Formula & Space group & System & Functional & Remark & Surface energy γ [J/m2] \\
\hline
rhombohedral Co3Cu5 & No. 166 & (11-20) surface plane, t_film = 6.2 Å & MACE-MPA-0 (machine-learned potential) & - & 1.81 \\
monoclinic CuO8P2Sr2 & No. 12 & (001) surface plane, t_film = 18.8 Å & DFT (r2SCAN) & not the ground state & 0.43 \\
Rh4Co & R-3m & (11-20) surface, 7.9 Å film & DFT (r2SCAN) & - & 2.48 \\
monoclinic As3GaIn3P & No. 8 & (010) surface plane, t_film = 6.3 Å & DFT (r2SCAN) & - & 0.65 \\